Calculated properties

Formula, Symmetry, System, Functional, θD^el [K]
Ca₄CdSnPb, R3m, 1/1 superlattice, MACE-MPA-0 (machine-learned potential), 221.2